Simulation summary

Crystal, Space group, Method, Volume [Å³/atom]
cubic NaBaHgSb, F-43m, PBEsol, 31.0
rhombohedral MgSn2, R32, r2SCAN, 24.9